- hexagonal BN, B antisite on the N site neighboring an Al atom occupying a B lattice site (B_N–Al_B), at the measured lattice, charge +3, spin 1/2, about Cs symmetry, nucleus: N with 4 B at 1.54 to 1.57 Å, 1.57 Å from the atom with the most spin: DD-PBE0 on HSE06 geometries isotropic ¹⁴N hyperfine coupling a 4.57 MHz, axial ¹⁴N hyperfine coupling b (A∥ = a + 2b) 1.68 MHz, quadrupole coupling eQVzz/h of ¹⁴N 1.07 MHz, net spin on the atom (in its Voronoi cell) 0.023 electrons
- Al1 N1, Sc atom occupying an Al lattice site neighboring a Li atom occupying an Al lattice site (Sc_Al–Li_Al), charge -1, spin 1/2, about Cs symmetry, nucleus: N with 3 Al at 1.82 to 1.85 Å and 1 Li at 1.95 Å, 3.21 Å from the atom with the most spin, mean of 2 alike: HSE06 isotropic ¹⁴N hyperfine coupling a 4.35 MHz, axial ¹⁴N hyperfine coupling b (A∥ = a + 2b) 2.80 MHz, net spin on the atom (in its Voronoi cell) 0.052 electrons, net s spin on the atom (in its PAW sphere) 0.002 electrons, net p spin on the atom (in its PAW sphere) 0.038 electrons
- Ga1 N1, vacant N site neighboring a Mn atom occupying a Ga lattice site (Va_N–Mn_Ga), charge -1, spin 2, about C1 symmetry, nucleus: N with 4 Ga at 1.92 to 1.97 Å, 3.59 Å from the atom with the most spin, mean of 2 alike: DD-PBE0 on HSE06 geometries (remark: may be spin-contaminated) isotropic ¹⁴N hyperfine coupling a -5.12 MHz, axial ¹⁴N hyperfine coupling b (A∥ = a + 2b) -0.34 MHz, quadrupole coupling eQVzz/h of ¹⁴N -0.21 MHz, net spin on the atom (in its Voronoi cell) -0.038 electrons